Simulation summary

isolated slab with 6 metal-atom layers built from bulk ferroelectric Pca21 ZrO2 in the (100) orientation, c-axis polarization, 2 NH3 added to each side of the slab, in-plane cell area 26 Å² by r2SCAN+rVV10 (remark: not checked against measurements) => mean bond length in cation layer 1 (counted from the surface, mean of both faces) 2.096 Å, mean bond length in cation layer 2 (counted from the surface, mean of both faces) 2.121 Å, mean bond length in cation layer 3 (counted from the surface, mean of both faces) 2.136 Å
a free-standing (112) film of 4 cation layers cut from tetragonal (P42/nmc) HfO2, indexed on a 3.6 × 3.6 × 5.2 Å cell, bare by r2SCAN+rVV10 (remark: not checked against measurements; the film left that phase as it relaxed, and what it became depends on the search) => mean bond length in cation layer 1 (counted from the surface, mean of both faces) 2.095 Å, mean bond length in cation layer 2 (counted from the surface, mean of both faces) 2.114 Å
a free-standing (110) film of 8 cation layers cut from polar orthorhombic (Pca21) Hf0.5Zr0.5O2, polar axis c, Hf and Zr in alternate planes, with 3 NH3 taken up on each face per 37 Å² cell by r2SCAN+rVV10 (remark: not checked against measurements) => mean bond length in cation layer 1 (counted from the surface, mean of both faces) 2.125 Å, mean bond length in cation layer 2 (counted from the surface, mean of both faces) 2.141 Å, mean bond length in cation layer 3 (counted from the surface, mean of both faces) 2.135 Å, mean bond length in cation layer 4 (counted from the surface, mean of both faces) 2.139 Å